BeZn6S7 (space group R3m)
functional: PET-OMat-S (machine-learned potential)
lowest optical phonon frequency at Γ (imaginary shown as negative): 39.70 1/cm

Ag8Ga (space group I4/mmm)
functional: GGA-PBEsol
lowest optical phonon frequency at Γ (imaginary shown as negative): 82.64 1/cm

Cd5OTe4 (space group I-4m2)
functional: GGA-PBEsol
lowest optical phonon frequency at Γ (imaginary shown as negative): 21.29 1/cm

Zr2OsSi2 (space group C2/m)
functional: HSE06 hybrid DFT
lowest optical phonon frequency at Γ (imaginary shown as negative): 111.3 1/cm